Sr4YSc7O16 [Pm] by r2SCAN -> mean electronic dielectric constant ε_∞ 4.145, long-wavelength refractive index n_∞ averaged over polarisation directions 2.036
LaPbSbO6 [P312], on the lattice of LaSnSbO6 by HSE06 -> calculated smallest direct gap 4.184 eV